LaMg4Ba3 (P4/mmm, tetragonal)
functional: r²SCAN
near-Fermi-level density of states (DOS, window half-width ≈ 0.2 eV): 0.834 states/eV per atom

ErSeI (Pmmn, orthorhombic), +1% equibiaxial strain in (001), other strain components zero
functional: HSE06+D3(BJ)
remark: not the ground state
highest spin magnetic moment among all atomic sites: 2.999 μ_B